DFT results

RPBE on r2SCAN geometries predicts that amorphous Hf<sub>41</sub>Si<sub>11</sub>N<sub>48</sub> with one Hf atom replaced by B (averaged over the different sites) (remark: not checked against measurements; a learned potential made the glass; sites were chosen for an easy hop of the host's atom) has an E<sub>m</sub> (hop into adjacent Hf vacancy) of 1.38 eV. RPBE on r2SCAN geometries predicts that amorphous Hf<sub>41</sub>Si<sub>11</sub>N<sub>48</sub> with one Hf atom replaced by Ga (averaged over the different sites) (remark: not checked against measurements; a learned potential made the glass; some hops end in hardly any well; sites were chosen for an easy hop of the host's atom) has an E<sub>m</sub> (hop into adjacent Hf vacancy) of 0.50 eV.